Compound; System; Functional; Remark; Result
CH2OH* → CH2* + OH* on Al-terminated RuAl(100); -; RPBE//rev-vdW-DF2; not checked against measurements; ΔEr (each adsorbed species calculated separately) -0.85 eV
elementary step W(OH)Cl4* + * → WOCl4* + H* on W(110); -; r2SCAN+rVV10//rev-vdW-DF2; this method puts whole depositions too far uphill; ΔEr (each adsorbed species calculated separately) -0.88 eV
loss of one H atom from adsorbed CNH to the surface, forming CN* and H*, on Si-terminated Mo5Si3(110); -; rev-vdW-DF2; not checked against measurements; ΔEr (each adsorbed species calculated separately) -0.41 eV
otherwise H-terminated 1 ML Ge on Si(001)-(2×1); reaction Cl* + H* → HCl(g) (recombinative desorption) with one atom from each of two neighbouring top atoms that aren't dimerised (GeH-Cl and GeH-H), in-plane supercell area 2.36 nm²; RPBE//r2SCAN+rVV10; not checked against measurements; ΔE_rxn (separated products) -0.01 eV
amorphous SiO2 film surface with an areal OH density of 4.1/nm²; reaction O-H* + Ru(tmm)(CO)3 → O-Ru(CO)3(tmm·H)* (Ru(tmm)(CO)3 = tricarbonyl(trimethylenemethane)ruthenium), in-plane cell area 1.45 nm²; rev-vdW-DF2//r2SCAN+rVV10; "not checked against measurements; one patch of a glass that a learned potential made; the reference surface relaxed to a lower form; the slab has a lower form"; reaction energy to the adsorbed products, relative to the separated reactants -0.95 eV
the reaction CH* → C* + H* on Ni/Si-terminated NiSi(111) precovered with 7.8 Si per nm²; 1.16 nm² cell; r2SCAN+rVV10//rev-vdW-DF2; "not checked against measurements; the surface itself rearranges"; ΔEr (each adsorbed species calculated separately) 0.47 eV
a-SiCN:H with 39 at.% H (modeled as Si36N22C28H54); reaction Si-N + HF → Si-F + H-N of one molecule with one Si-N bond, at one 1.77 Å bond picked for a low transition state, with the attacked Si bonded to 1 H and 3 N, and the leaving N to 1 H and 2 Si at angles of 114° and 126° to the bond; rev-vdW-DF2 on r2SCAN+rVV10 geometries; "the same calculation in r2SCAN+rVV10 missed its lab check on reaction energies; the glass is a bond-switching model"; reaction energy relative to the gas-phase molecule and the pristine glass (negative = exothermic) -0.90 eV
clean (0001) surface of ruthenium; "reaction [C4H9S]* + HfCl4 → Cl* + [C4H9S]HfCl3 at a full inhibitor layer of butanethiol (bound by BuSH → C4H9S* + ½ H2; 5.7 per nm²), less one molecule per cell,, in-plane cell area 1.57 nm²"; rev-vdW-DF2//r2SCAN+rVV10; "not checked against measurements; the separated products may be too high"; reaction energy between isolated reactants and isolated products 0.85 eV
Si(100)-(2×1), with one H on each dimer atom; reaction Si-H* + HfCp2Cl2 → Si-Cl* + HfH(C5H5)2Cl (HfCp2Cl2 = dichlorobis(cyclopentadienyl)hafnium), 1.18 nm² cell; ωB97M-V//r2SCAN+rVV10; not checked against measurements; "reaction energy to the adsorbed products, relative to the separated reactants 0.16 eV; reaction energy between isolated reactants and isolated products 0.76 eV; reaction energy for desorption of the gaseous product 0.60 eV"
loss of one Br atom from adsorbed SiHBr2 to the surface, forming SiHBr* and Br*, on Si-terminated TaSi2(10-12); -; rev-vdW-DF2; "not checked against measurements; the surface itself rearranges"; ΔEr (each adsorbed species calculated separately) -0.78 eV
clean TiN(100) surface; "reaction [C2H3O2]* + WCl5 → Cl* + [C2H3O2]WCl4* at a full inhibitor layer of acetic acid (bound by AcOH → C2H3O2* + ½ H2; 5.6 per nm²), in-plane cell area 1.78 nm²"; optB88-vdW//r2SCAN+rVV10; "not checked against measurements; in the adsorbed product the ligand only bridges to the surface"; reaction energy to the adsorbed products, relative to the separated reactants -0.71 eV
TaN(10-11) surface reaction TaNI2* → TaNI* + I* (ε phase, N-terminated slab); -; r2SCAN+rVV10//rev-vdW-DF2; this method puts whole depositions too far uphill; ΔEr (each adsorbed species calculated separately) -0.11 eV
La2Si2O7 with an amorphous structure; reaction La-O + HF → La-F + H-O of one molecule with one La-O bond, at one 2.36 Å bond selected for low transition-state and product energies, attacked La coordinated by 7 O, leaving O by 3 La, La–O–La angles of 109° and 110° to the breaking bond; rev-vdW-DF2 on r2SCAN+rVV10 geometries; "the same calculation in r2SCAN+rVV10 missed its lab check on reaction energies; a learned potential made the glass; other bonds change too; the search is unsure in glasses with a metal; the molecule falls apart with no barrier; the attacked bond doesn't fully break"; reaction energy relative to the gas-phase molecule and the pristine glass (negative = exothermic) -2.45 eV
reaction AlH3* + CuI* → AlH3I* + Cu* on Cu(111); -; rev-vdW-DF2; "this method puts whole depositions too far uphill; a bond is so stretched that an adsorbate may be little more than its pieces"; ΔEr (each adsorbed species calculated separately) 0.17 eV
the reaction CH2OH* → CHOH* + H* on Co(0001); -; optB88-vdW//rev-vdW-DF2; not checked against measurements; ΔEr (each adsorbed species calculated separately) -0.16 eV
surface reaction CH3NH_ads → CH2NH_ads + H_ads on CoAl(110), Al/Co termination; -; r2SCAN+rVV10//rev-vdW-DF2; "not checked against measurements; the slab's lower magnetic state isn't used"; ΔEr (each adsorbed species calculated separately) -0.83 eV